Simulation summary

tetragonal perovskite lead titanium oxide
functional: GW (G0W0@PBE)
theoretical electronic band gap: 3.79 eV